Computed values

## the reaction Al(CH3)I* → AlI* + CH3* on Al/Cu-terminated η2-CuAl(001) (axes b < c < a)
optB88-vdW//rev-vdW-DF2 results
remark: this method puts whole depositions too far uphill
ΔE_rxn (species adsorbed separately): -0.10 eV

## β-Si3N4(0001), surface coverage 6.0 NH2 nm⁻² and 6.0 NH nm⁻², reaction N-SiH2(NEt2)* + NH2 → N-SiH2(NH2)* + NEt2 (ligand's substitution by a radical; following N-H* + SiH2(NEt2)2 → N-SiH2(NEt2)* + HNEt2; the grafted Si is bonded to one NH of the surface), cell cross-section 1.50 nm² parallel to the surface
r²SCAN+rVV10 results
remark: not checked against measurements
E_rxn (separated products vs. separated reactants): -0.56 eV
energy change from separated reactants to products still adsorbed on the surface: -0.86 eV
product desorption energy: 0.30 eV

## a-ZnSnO3, reaction Zn-O + NH3 → Zn-NH2 + H-O of one molecule with one Zn-O bond, at one 1.96 Å bond picked for a low product, with the attacked Zn bonded to 4 O, and the leaving O to 3 Zn and 1 Sn at angles of 98°, 109° and 148° to the bond
r²SCAN+rVV10 results
remark: this method missed its lab check on reaction energies; a learned potential made the glass; other bonds change too; the search is unsure in glasses with a metal; the attacked bond doesn't fully break; includes a lasting rearrangement of the glass
reaction energy relative to the gas-phase molecule and the pristine glass (negative = exothermic): 0.15 eV

## the reaction Hf(CH3O)(CH3)* → Hf(CH3)* + CH3O* on Si-terminated HfSi(210) (axes b < c < a)
RPBE//rev-vdW-DF2 results
remark: this method puts whole depositions too far uphill
ΔE_rxn (species adsorbed separately): 0.88 eV

## *MoO2Br2 + *SiCl3 → *MoO2Br + *SiBrCl3 on Si-terminated Mo5Si3(110)
r²SCAN+rVV10//rev-vdW-DF2 results
remark: this method puts whole depositions too far uphill
ΔE_rxn (species adsorbed separately): 1.01 eV

## the reaction Co(CH2CHCH)* → Co* + CH2CHCH* on Co/Si-terminated CoSi2(110)
optB88-vdW//rev-vdW-DF2 results
remark: this method puts whole depositions too far uphill
ΔE_rxn (species adsorbed separately): -0.72 eV

## the reaction NH3* + O* → NH2* + OH* on Rh(111) precovered with 9.9 O per nm², 1.01 nm² cell
optB88-vdW//rev-vdW-DF2 results
remark: not checked against measurements; the layer rearranges into a higher form than its reference, and a lower one may exist; the search may have missed a lower arrangement of the layer
ΔE_rxn (species adsorbed separately): 0.86 eV

## clean rutile SnO2(110) surface, ligand transfer O* + BF3 → O-BF2* + F*, which hands F to a top Sn atom (originally bonded to 5 O), simulation cell with a 1.29 nm² cross-section parallel to the surface
r²SCAN+rVV10 results
remark: not checked against measurements; sensitive to the slab's thickness
ΔE_rxn (separated reactants → product, most favourable site found): -1.84 eV

## elementary step C2H2* + * → CHC* + H* on Ni2Al3(10-11) with Al termination
RPBE//rev-vdW-DF2 results
remark: not checked against measurements
ΔE_rxn (species adsorbed separately): 0.62 eV

## conversion of adsorbed NH3 and adsorbed fluorine into adsorbed NH2 and adsorbed HF on Ir(100)
rev-vdW-DF2 results
remark: not checked against measurements
ΔE_rxn (species adsorbed separately): 0.11 eV

## a-Ta3N5, reaction Ta-N + HCl → Ta-Cl + H-N of one molecule with one Ta-N bond, arithmetic mean across 3 typical bonds
r²SCAN+rVV10 results
remark: this method missed its lab check on reaction energies; a learned potential made the glass; the search is unsure in glasses with a metal; many such bonds gave no path; at some sites the attacked bond doesn't fully break
reaction energy relative to the gas-phase molecule and the pristine glass (negative = exothermic): 1.57 eV

## dissociation of adsorbed Si2H6 into 2 SiH3* on Si-terminated tetragonal WSi2(112) precovered with 12.9 O atoms nm⁻², 1.24 nm² of surface per periodic cell
rev-vdW-DF2 results
remark: not checked against measurements; the surface itself rearranges; may include a further rebuilding of the surface
ΔE_rxn (species adsorbed separately): 0.08 eV